Crystal, Symmetry, Functional, Result
NbNi12Zn3, "P4/mmm, No. 123", r²SCAN, elastic constant (C11) 275 GPa; elastic constant (C12) 161 GPa; elastic constant (C13) 172 GPa; elastic constant (C33) 258 GPa; elastic constant (C44) 132 GPa; elastic constant (C66) 125 GPa
Mg2(SeO3)F2, "Pnma, No. 62", r²SCAN, calculated band gap 5.76 eV